Calculated properties

| compound | method | remark | rate constant k(25 °C) per path for hops along the step's lower edge [s⁻¹] | rate constant k(100 °C) per path for hops along the step's lower edge [s⁻¹] | rate constant k(250 °C) per path for hops along the step's lower edge [s⁻¹] | rate constant k(400 °C) per path for hops along the step's lower edge [s⁻¹] |
|---|---|---|---|---|---|---|
| one adsorbed tantalum atom at a step with a triangular microfacet (B type) on the (111) surface of platinum | transition-state theory on r2SCAN+rVV10 with PBEsol's prefactor | this method missed its lab check on barriers; the adatom is metastable, as it's lower once it enters or rearranges the surface; the slab's magnetism may be an artefact | 110 | 13000 | 2.9e+06 | 5.9e+07 |
| one adsorbed hafnium atom at a step with a triangular microfacet (B type) on the (111) surface of silver | transition-state theory on PBEsol with r2SCAN+rVV10's prefactor | the same calculation in r2SCAN+rVV10 missed its lab check on barriers; the adatom is metastable, as it's lower once it enters or rearranges the surface | 2e+06 | 3.1e+07 | 7.1e+08 | 4e+09 |